At the DFT-HSE06 level, boron replacing nitrogen in Al7InN8 [Cm, monoclinic] (ordered compound, not a random alloy, Wyckoff site 2a, 4 × Al at d_avg = 1.94 Å) shows a distance from the B atom to its nearest neighbour, Al (charge -1) of 2.03 Å, a displacement of the B atom from the lattice site (charge -1) of 0.04 Å, a distance from the B atom to its nearest neighbour, Al (charge -2) of 1.99 Å and a displacement of the B atom from the lattice site (charge -2) of 0.07 Å.

At the DFT-HSE06 level, boron replacing oxygen in YAG (yttrium aluminum garnet) [Ia-3d, cubic] (remark: this charge state isn't settled) shows a distance from the B atom to its nearest neighbour, Al (charge -2) of 1.93 Å, a displacement of the B atom from the lattice site (charge -2) of 0.16 Å, a distance from the B atom to its nearest neighbour, Al (charge -3) of 1.91 Å and a displacement of the B atom from the lattice site (charge -3) of 0.38 Å.